Task: estimate the DFT-PBEsol result for SrLi2Te2 (space group I4/mmm).
Answer: atomic volume 25.9 Å^3/atom

Q: What does r2SCAN+rVV10 give for ordered Ge0.25Si0.75 (space group C2/m)?
A: The formation energy from the elements is 0.01 eV per atom.

Q: What does r2SCAN+rVV10 give for LiSnAs (space group P3m1)?
A: The formation energy from the elements is -0.37 eV per atom.

Q: What does DFT-PBEsol give for KNa2POS3 (space group Cm) (+3% (001) biaxial strain)?
A: The lowest zone-centre optic mode frequency (negative when imaginary) is 57.43 cm-1, the average ε_∞ is 3.477 and the n_∞ (orientational average) is 1.865.

Task: estimate the DFT-r2SCAN result for Ag3AsSe4 (space group P-43m) (-1.6% biaxial strain in the (111) plane).
Answer: density of electronic states g(E) within roughly 0.2 eV on either side of the Fermi level 0.356 states/eV per atom, E(ε) − E(0) 2.722 meV/atom and average in-plane normal stress (+ tensile, − compressive) -1.028 GPa

Task: estimate the SCAN+rVV10 result for Hg3Mg3S5Te (space group P3m1).
Answer: atomic volume 25.2 Å^3/atom

Task: estimate the WC result for Li3CeBi2 (space group P-3m1) (-0.75% (10-10) biaxial strain).
Answer: highest spin moment of any atom 0.942 μ_B

Q: What does PET-OMAD-S (machine-learned potential) give for Ba2CN2I2 (space group C2/m)?
A: The bulk modulus is 29 GPa.

Task: estimate the vdW-DF-C09 result for copper(I) phosphide (space group P6322).
Answer: calculated VBM–CBM gap 0.00 eV

Q: What does DFT-HSE06 give for BaMgS2O8 (space group R-3) (+2.4% equibiaxial strain in (10-10), other strain components zero)?
A: The calculated minimum direct band gap is 7.920 eV.

Task: estimate the DFT-r2SCAN result for Ti3N2 (space group R3m).
Answer: c-axis resistivity scaling figure of merit (ρ_0λ) 16.39 10⁻¹⁶ Ω m²

Task: estimate the DFT-r2SCAN result for YLu2ScO6 (space group P1).
Answer: calculated minimum direct band gap 4.888 eV